Au3Ge4 (C2/m) by r2SCAN meta-GGA → electrons per atom (filled shells, Au 5d) 9.5, band centre from the Fermi level (filled shells, Au 5d) -5.33 eV, electrons per atom (filled shells, Ge 4s) 1.7, band centre from the Fermi level (filled shells, Ge 4s) -8.25 eV, electrons per atom (filled shells, Ge 4p) 2.6, band centre from the Fermi level (filled shells, Ge 4p) -3.71 eV
CrAu8 (I4/mmm) by r2SCAN meta-GGA → electrons per atom (filled shells, Cr 3d) 5.0, band centre from the Fermi level (filled shells, Cr 3d) -1.50 eV, electrons per atom (filled shells, Au 5d) 9.8, band centre from the Fermi level (filled shells, Au 5d) -4.41 eV
Y3AgAl3 (C2/m) by r2SCAN meta-GGA → electrons per atom (filled shells, Y 4d) 2.0, band centre from the Fermi level (filled shells, Y 4d) -1.47 eV, electrons per atom (filled shells, Ag 4d) 9.7, band centre from the Fermi level (filled shells, Ag 4d) -5.35 eV, electrons per atom (filled shells, Al 3p) 2.5, band centre from the Fermi level (filled shells, Al 3p) -1.81 eV
AgBiCo2F8 (Cmmm) by r²SCAN+U → electrons per atom (filled shells, Co 3d) 7.1, band centre from the valence band top (filled shells, Co 3d) -2.78 eV, electrons per atom (filled shells, F 2p) 5.7, band centre from the valence band top (filled shells, F 2p) -4.49 eV